Calculated properties

r²SCAN+U shifted to the HSE06 gap run on WCr3Li2O8 (No. 9) finished: computed onset energy in excess of the band gap Eg = 0.29 eV, photon energy at which the direct absorption coefficient reaches 10 μm⁻¹ = 3.00 eV, linear absorption coefficient (direct transitions, 589 nm) = 1.9 per μm, ideal PCE at 0.5 μm absorber thickness (direct transitions only) = 23.0 %
DFT (r2SCAN) run on Pd2AuGe4 (R-3m) finished: Re εr at 633 nm wavelength = -6.4, imaginary part of the relative permittivity at 633 nm = 23
DFT (r2SCAN) run on Ca7H12I2 (No. 174) finished: formation energy from the elements = -0.80 eV atom⁻¹
DFT (r2SCAN) run on AmCa2Na3O6 (No. 12) finished: V/N = 13.6 Å3/atom
DFT (r2SCAN) run on VPuO5 (No. 15) finished: effective density of states in the valence band at room temperature = 9.4e+19 cm^-3, VB1–VB2 splitting in the spin channel of the VBM = 0.05 eV, energy separation between the spin-up and spin-down valence-band maxima = 0.92 eV
r²SCAN+U run on FeBaP2O7 (No. 14) finished: V/N = 13.8 Å3/atom
DFT (r2SCAN) run on PbAgF6 (No. 2) finished: 2p-projected electron count per F site in the occupied bands = 5.6, DOS-weighted average of E − E_VBM over occupied F 2p states = -2.87 eV
DFT (r2SCAN) run on RuTl2RbF8 (No. 10) finished: dNN(Ru–F) = 1.86 Å, dNN(Tl–F) = 2.43 Å, dNN(Rb–F) = 2.84 Å